Calculations on CdI2-type hafnium diselenide ((0001) plane strained biaxially by +0.75%) with r2SCAN+D3(BJ) yield a strain energy of 1.216 meV atom⁻¹ and a mean in-plane normal stress in the tension-positive convention of 1.092 GPa.